According to PBEsol, ordered Zr₀.₅Ti₀.₅Si (Pmc2₁) ((001) in-plane biaxial strain of +2.4%) has a maximum first-shell Si–neighbour separation r_max of 2.855 Å and a perpendicular strain ε_⊥ along the (001) normal of -1.946 %. At the LDA level, FeB-type titanium monosilicide (+1% uniaxial strain parallel to [010]) shows a maximum first-shell Si–neighbour separation r_max of 2.715 Å and a strain averaged over the two transverse directions of -0.289 %. At the PBE level, CoNi₃Si₈ (Cmmm) shows a maximum first-shell Si–neighbour separation r_max of 2.723 Å. According to PBE, GeSi2N4 (Cc) (+0.8% uniaxial strain along [100]) has a maximum first-shell Si–neighbour separation r_max of 1.789 Å and a strain averaged over the two transverse directions of -0.277 %. According to PBE, NbV₂WSi₈ (Pmmm) (at a pressure of 8 GPa) has a maximum first-shell Si–neighbour separation r_max of 2.749 Å and a dilatation ΔV/V of -3.967 %. According to PBEsol, Si4C3Ge (Pm) (+2% biaxial strain in the (001) plane) has a maximum first-shell Si–neighbour separation r_max of 2.303 Å and a perpendicular strain ε_⊥ along the (001) normal of -1.223 %. According to LDA, MgSiO3 (C2/m) (+1.5% biaxial strain in the (100) plane) has a maximum first-shell Si–neighbour separation r_max of 1.707 Å and a perpendicular strain ε_⊥ along the (100) normal of -1.420 %. At the PBEsol level, SnSiO4 (Cmmm) (-0.5% biaxial strain in the (001) plane) shows a maximum first-shell Si–neighbour separation r_max of 1.870 Å and a perpendicular strain ε_⊥ along the (001) normal of 0.348 %. According to r²SCAN, Si₈CGe₇ (Amm2) (+1% uniaxial strain parallel to [100]) has a maximum first-shell Si–neighbour separation r_max of 2.419 Å and a strain averaged over the two transverse directions of -0.198 %. At the r²SCAN level, SnGeSi (Pmm2) (+0.75% uniaxial strain parallel to [001]) shows a maximum first-shell Si–neighbour separation r_max of 2.590 Å and a strain averaged over the two transverse directions of -0.205 %. According to PBE, Si₂GeO₆ (C222) ((001) in-plane biaxial strain of +3%) has a maximum first-shell Si–neighbour separation r_max of 1.634 Å and a perpendicular strain ε_⊥ along the (001) normal of -3.836 %. At the PBE level, ordered Mo₅Ge₁.₅Si₁.₅ (Fmm2) shows a maximum first-shell Si–neighbour separation r_max of 2.824 Å. According to PBE, Sn₃Si₂C₃ (Amm2) (at a pressure of 6 GPa) has a maximum first-shell Si–neighbour separation r_max of 2.599 Å and a dilatation ΔV/V of -7.927 %. At the PBEsol level, SnSi₆Ge₇ (C2) ((100) in-plane biaxial strain of -0.5%) shows a maximum first-shell Si–neighbour separation r_max of 2.419 Å and a perpendicular strain ε_⊥ along the (100) normal of 0.350 %. According to PBEsol, SnGe₄Si (Imm2) ((001) in-plane biaxial strain of -1%) has a maximum first-shell Si–neighbour separation r_max of 2.557 Å and a perpendicular strain ε_⊥ along the (001) normal of 0.823 %. At the PBE level, ZrNiSi₂ (Pmn2₁) ((001) in-plane biaxial strain of -0.8%) shows a maximum first-shell Si–neighbour separation r_max of 2.956 Å and a perpendicular strain ε_⊥ along the (001) normal of 0.729 %. According to r²SCAN, ordered Zr₀.₅Ti₀.₅Si₂ (F222) has a maximum first-shell Si–neighbour separation r_max of 3.316 Å. According to PBEsol, ordered Sn₀.₂₅Ge₀.₅Si₀.₂₅O₂ (Imm2) has a maximum first-shell Si–neighbour separation r_max of 1.848 Å. At the PBEsol level, C54-titanium disilicide (+0.75% uniaxial strain parallel to [010]) shows a maximum first-shell Si–neighbour separation r_max of 2.772 Å and a strain averaged over the two transverse directions of -0.048 %. At the PBE level, ScVSi2 (Pmn21) (-1% biaxial strain in the (001) plane) shows a maximum first-shell Si–neighbour separation r_max of 2.968 Å and a perpendicular strain ε_⊥ along the (001) normal of 0.612 %. According to r²SCAN, LaTi₃Si₄ (Pm) ((010) in-plane biaxial strain of -3.6%) has a maximum first-shell Si–neighbour separation r_max of 3.098 Å and a perpendicular strain ε_⊥ along the (010) normal of 2.779 %. At the PBEsol level, SnGeSiN₄ (Pm) ((100) in-plane biaxial strain of -3.6%) shows a maximum first-shell Si–neighbour separation r_max of 1.777 Å and a perpendicular strain ε_⊥ along the (100) normal of 3.092 %. At the PBEsol level, ordered Ni₂Ge₀.₅Si₀.₅ (Pmc2₁) ((100) in-plane biaxial strain of -2.4%) shows a maximum first-shell Si–neighbour separation r_max of 2.607 Å and a perpendicular strain ε_⊥ along the (100) normal of 2.320 %. According to LDA, ordered Hf₀.₂₅Ti₀.₇₅Si (Pmn2₁) ((001) in-plane biaxial strain of -1%) has a maximum first-shell Si–neighbour separation r_max of 2.866 Å and a perpendicular strain ε_⊥ along the (001) normal of 0.538 %. According to PBE, FeNiSi₂ (P2₁) (+3% uniaxial strain parallel to [100]) has a maximum first-shell Si–neighbour separation r_max of 2.848 Å and a strain averaged over the two transverse directions of -0.816 %. According to PBEsol, Sr₂Hf₂SiCl₅ (Immm) ((010) in-plane biaxial strain of +1%) has a maximum first-shell Si–neighbour separation r_max of 2.542 Å and a perpendicular strain ε_⊥ along the (010) normal of -0.659 %. At the PBEsol level, PtNiGeSi (Pmc2₁) ((001) in-plane biaxial strain of +1%) shows a maximum first-shell Si–neighbour separation r_max of 2.466 Å and a perpendicular strain ε_⊥ along the (001) normal of -0.965 %. At the r²SCAN level, silicon dioxide (Pccn) ((100) in-plane biaxial strain of +3%) shows a maximum first-shell Si–neighbour separation r_max of 1.626 Å and a perpendicular strain ε_⊥ along the (100) normal of -2.698 %. At the PBEsol level, PtCo₃Si₄ (Amm2) shows a maximum first-shell Si–neighbour separation r_max of 2.830 Å. According to PBEsol, ordered SnGe₀.₅Si₁.₅N₄ (Pm) ((001) in-plane biaxial strain of +0.5%) has a maximum first-shell Si–neighbour separation r_max of 1.801 Å. According to PBE, Hf₂ZrSiO₈ (Cm) (at a pressure of 5 GPa) has a maximum first-shell Si–neighbour separation r_max of 1.857 Å and a dilatation ΔV/V of -7.128 %. At the r²SCAN level, CoPt₄Pd₃Si₈ (Pm) (+1.2% uniaxial strain parallel to [100]) shows a maximum first-shell Si–neighbour separation r_max of 2.822 Å and a strain averaged over the two transverse directions of -0.400 %.